| formula | symmetry | method | D_calc [g cm⁻³] | E_compound − E_competing phases [meV atom⁻¹] | cohesive energy [eV atom⁻¹] | experiment |
|---|---|---|---|---|---|---|
| trigonal disilicon tritelluride | P-31m, trigonal | r2SCAN+rVV10 | 4.43 | 23 | 3.50 | Si2Te3 (hexagonal, P-31c): density = 4.5 g/cm³ |